- Pd2TiIn (331) surface (space group Fm-3m): DFT (r2SCAN) vacuum work function 4.04 eV
- YCrRu (101) surface (space group Imma): DFT (r2SCAN) vacuum work function 2.85 eV